Ta3CrMo2 (space group P4/mmm) | r2SCAN+rVV10 (remark: doubtful: it includes the strain energy of another functional's geometry) | formation enthalpy -0.1 eV per atom
Na2Al2SeS3 (space group P1) | MS2 (remark: doubtful: it includes the strain energy of another functional's geometry) | formation enthalpy -1.3 eV per atom
Si2Te3S (space group Cm) | r2SCAN+D3(BJ) | formation enthalpy -0.2 eV per atom
Fe2Zn2Ge (space group P-3m1) | r²SCAN | formation enthalpy 0.1 eV per atom